InAs (space group F-43m), in uniaxial strain normal to (100), lateral lattice held by DFT (PBEsol) => true tensile stress at 1.2% strain 0.93 GPa, true tensile stress at 3% strain 2.28 GPa, true tensile stress at 6% strain 4.38 GPa, true tensile stress at 9% strain 6.29 GPa, true tensile stress at 12% strain 8.01 GPa, true tensile stress at 15% strain 9.54 GPa
free-standing (001) slab of polar orthorhombic (Pca21) ZrO2 with 6 cation layers, c as the polar axis, O exchanged for F on the negative surface and F⁻ adsorbed on the positive surface, 3 of each per 1×2 cell of area 53 Å² by PBEsol on r2SCAN+rVV10 geometries (remark: not checked against measurements; it may have no barrier to the lower form; only metastable) => vacuum level difference between the polar faces (positive minus negative) -0.30 eV
the aqueous equilibrium [Ga(H2O)6]³⁺ + C6H6NO6³⁻ ⇌ [Ga(C6H6NO6)(H2O)2] + 4 H2O, ligand, in any protonation state: nitrilotriacetate by LC-ωPBE-D3(BJ)/SMD//B3LYP-D4 with no outer waters (remark: the same calculation in ωB97M-V/SMD missed its lab check; the method's mean absolute error on like measurements is 10.4 log units) => binding constant expressed as log10 K at 25 °C 51.8
non-crystalline SiO2 with Si-CH3 groups at 4.1 per nm², one impact of a neutral 15 eV Ar atom, perpendicular incidence, impact site 0.1 Å from the centre of the largest hollow among the top atoms, path missing O (1.7 Å below the top) by 1.83 Å and O (2.5 Å below the top) by 1.53 Å, slab temperature 0 K, at the time of peak projectile force by r2SCAN molecular dynamics (remark: one trajectory, not a mean; a learned potential made the glass) => force acting on the projectile 13.6 eV/Å, d(projectile–nearest Si) 1.92 Å, instantaneous penetration depth of the projectile from the topmost host atom (negative above it) 2.16 Å
adsorbate-free Rh(111), band of the antisymmetric Rh-N stretch of N bonded to two C and two Rh (mixed with the skeletal bend at N bonded to two C and two Rh; one mode per cell) at the reacting site after the step SiMe3(NMe2) → SiMe3* + NMe2*, lateral cell size 1.0 nm² by rev-vdW-DF2 (remark: not checked against measurements; the product may have lower forms) => infrared intensity I_⊥ (per cell, field perpendicular to the surface plane) 0.0 km/mol
nitrided SiO2 on the polar faces of 4H-SiC, O atom (bonded to 2 Si at 1.63 to 1.64 Å with an angle of 127°; 2.4 Å from the defect's centre; 2.3 Å into the amorphous SiO2 from the interface at the C face (000-1) of 4H-SiC) at an O vacancy (charge 0; 1.5 Å into the amorphous SiO2 from the interface at the C face (000-1) of 4H-SiC) in a stack by PBEsol ΔSCF on HSE06 geometries (remark: atoms' shifts narrowly missed their lab check; one small model of the interface) => O 1s CLS vs. the same atom with the defect absent -0.18 eV, O 1s binding-energy shift excluding final-state screening, vs. the same atom with no defect 0.05 eV, final-state term of ΔE_B(O 1s) relative to the same atom in the defect-free model -0.23 eV
gaseous Ca(O2CH)2, name: bis(formato)calcium by binary-encounter-Bethe (BEB) theory on Hartree-Fock orbitals with an ωB97M-V threshold (remark: this method missed its lab check) => peak value of the total electron ionisation cross-section Q_ion 11.0 Å²
uncharged aqueous species [WO(H3SiO4)(OH)2(H2O)2], octahedral, doublet, ligand bound by 1 O, protonated at O ×3; ligand, in any protonation state: silicate by ωB97M-V/SMD//B3LYP-D4 with 12 explicit outer waters => sum of IAO charges on the outer-shell water molecules 0.22 e